Simulation summary

According to r2SCAN+rVV10, Cs2PtPo2 in Immm has a density of 7.32 g/cm³, an energy above competing phases of -13 meV/atom and a cohesive energy of 3.31 eV/atom.